- CoCrAs2 (Pmn21): HISS magnetic moment per atom 0.88 μB per atom
- Mn$_{2}$IrO$_{4}$ (Cmmm): SevenNet-0 (machine-learned potential) mean atomic volume 12.8 Å³ per atom
- TaNb$_{2}$Mo$_{7}$W (Cm): HSE06 (remark: doubtful: it includes the strain energy of another functional's geometry) heat of formation -0.10 eV/atom
- Cs$_{3}$RbNa$_{2}$As$_{2}$(11-20) slab (P3m1), film thickness 10.8 Å: GGA-PBEsol electron affinity χ 2.29 eV
- La$_{4}$Al$_{3}$FeC$_{4}$N$_{4}$ (I-42m): r²SCAN density 6.264 g/cm3, average nearest-neighbor distance 1.925 Å, lattice parameter along the a axis 5.173 Å, unit-cell parameter c 15.78 Å, mean separation ⟨d⟩ between iron and its 4 closest neighbors 2.303 Å, mean separation ⟨d⟩ between aluminum and its 4 closest neighbors 2.193 Å
- SrLaAgSe$_{3}$ (C2/m), Hf-on-La substitution, on 1 of 6 sublattice sites: r²SCAN energy of substitution 2.88 eV
- MgIr2Sn2 (P-3m1), (11-20) surface, 8.9 Å film: r²SCAN average nearest-neighbor distance 2.668 Å, height difference between the highest and lowest nuclei in the film 6.877 Å, separation of the closest pair of atoms 2.635 Å
- Ca2Zn6Si3 (P31m), neutral Ca vacancy, 33-atom cell, from the pure elements: HSE06 (remark: doubtful: it includes the strain energy of another functional's geometry) ΔE$_{f}$ 2.87 eV
- CrZrTaC$_{3}$ (Imm2): GGA-PBEsol heat of formation -0.41 eV/atom
- CaY4Pt5 (P4/mmm): GGA-PBEsol stiffness matrix element C33 162.9 GPa, stiffness matrix element C44 40.04 GPa, ν (Hill average) 0.318, polycrystalline longitudinal sound velocity 3.853 km s⁻¹, transverse wave speed c$_{T}$ in a polycrystalline solid 1.989 km s⁻¹, Debye characteristic temperature from elastic data 241.8 K
- YPd$_{5}$Al (P4/mmm), Ni-on-Pd substitution (12-fold site), on 1 of 20 sublattice sites: HSE06 energy of substitution 1.34 eV
- RuCo$_{2}$Cu (I-4m2): MACE-MPA-0 (machine-learned potential) bulk modulus K 192 GPa
- ScMnFe$_{2}$C (P4/mmm): GGA-PBEsol (remark: doubtful) mean atomic volume 11.2 Å³ per atom
- Ti$_{2}$Ag (I4/mmm), Cd-on-Ti substitution, 25% Cd doping: rMS-RPBEl density of states within about 0.4 eV of the Fermi energy 0.977 states/eV per atom
- theta-alumina, Ge-on-Al substitution (4-fold site), on 1 of 24 sublattice sites: MS1 total spin magnetic moment of the cell 1 μ_B, largest local spin magnetic moment μ$_{spin}$ 0.313 μ_B
- RuFeIr$_{3}$, slab model of the (001) surface, thickness ≈ 10 Å, indices referred to the ordered cell, Co substituted for the outermost Ir: BEEF-vdW E$_{vac}$ − E$_{F}$ 4.98 eV